Computed values

SrAg2Tl (space group Pmma, No. 51)
functional: DFT (PBEsol)
λep⟨(ħω)²⟩: 27 meV²
ω_log: 7.0 meV

PtTe2 (space group P-3m1, No. 164)
functional: DFT (PBEsol)
λep⟨(ħω)²⟩: 66 meV²
ω_log: 12.2 meV

ZrSiTe (space group P4/nmm, No. 129)
functional: DFT (PBEsol)
λep⟨(ħω)²⟩: 63 meV²
ω_log: 18.9 meV

cubic ReO3
functional: DFT (PBEsol)
λep⟨(ħω)²⟩: 878 meV²
ω_log: 48.4 meV

YbBi2 (space group Cmcm, No. 63)
functional: DFT (PBEsol)
λep⟨(ħω)²⟩: 21 meV²
ω_log: 7.2 meV

La2Ga2I (space group P63/mmc, No. 194)
functional: DFT (PBEsol)
λep⟨(ħω)²⟩: 42 meV²
ω_log: 11.0 meV